First-principles data

formula	symmetry	case	theory	result
TiFeSi	Pnma, #62	-	DFT-PBEsol	energy of formation -0.81 eV/atom
LaGe$_{2}$NbO$_{8}$	I$\bar{4}$, #82	neutral niobium vacancy, 60-atom host supercell	TM	net spin moment of the cell 3 μB; largest spin moment on one atom 0.421 μB